crystal	symmetry	case	method	remark	result
ZnSe	-	$\mathrm{Cr_{Zn}}$ defect	r2SCAN with HSE06 band edges	-	zero-phonon line (ZPL) for electron capture at q = +1 1.60 eV; reorganisation energy λ for electron capture by a centre of charge +1 0.29 eV; ⟨ħω⟩ (e⁻ capture, initial q = +1) 22 meV; lower-bound Huang-Rhys factor for capture of an electron by the defect with charge +1 13.1; classical nonradiative multiphonon (NMP) barrier for electron capture in charge state +1 1.47 eV; PL band maximum ħω_max for radiative capture of a CBM electron in charge state +1 1.31 eV
alpha-Si$_{3}$N$_{4}$	-	-	r2SCAN with HSE06 band edges	only lower bounds	p-type doping limit above the VBM -0.29 eV; n-type doping limit below the CBM 0.68 eV
delafossite CuInO$_{2}$	-	$\mathrm{Mg_{Cu}}$ defect, in the growth that favours it most	r2SCAN with HSE06 band edges	-	E$_{form}$ at the VBM (q = +1) 1.00 eV; E$_{form}$ at the VBM (q = 0) 2.59 eV
tetragonal Ta$_{5}$Si$_{3}$	-	dilute Sb impurity	r2SCAN	it replaces Si	solution enthalpy at the solid solubility limit 0.54 eV; volume change 8.0 Å³ per solute atom
PdGeO$_{4}$	C2/m, #12	$\mathrm{Pd_{Ge}}$ defect, in equilibrium with the phases into which the crystal would decompose	r2SCAN+rVV10 with HSE06 band edges	Its formation energy is below zero at every Fermi level, so either the crystal takes up this defect in bulk, or a competing phase that would limit it isn't listed	E$_{form}$ at the VBM (q = +1) -0.15 eV; E$_{form}$ at the VBM (q = 0) -0.40 eV
α-Bi$_{2}$Ti$_{4}$O$_{11}$	-	$\mathrm{Cl_{O}}$ defect, site 8f at 0.18 0.26 0.72	r2SCAN with HSE06 band edges	-	transition level ε(0/+) measured from the VBM 3.59 eV; transition level ε(0/+) measured down from the CBM 0.01 eV
Sr2CaP2	Ibam	Ca vacancy	r2SCAN+rVV10 with HSE06 band edges	further charges may be stable	transition level ε(3+/4+) measured from the VBM 0.01 eV; transition level ε(3+/4+) measured down from the CBM 1.95 eV; transition level ε(2+/3+) measured from the VBM 0.12 eV; transition level ε(2+/3+) measured down from the CBM 1.84 eV; transition level ε(0/2+) measured from the VBM 0.37 eV; transition level ε(0/2+) measured down from the CBM 1.59 eV
Sn5TeSe4	I4	(100) surface, ending in Se over Sn, from the bulk band edges	r2SCAN+rVV10	-	electron affinity (EA) 4.0 eV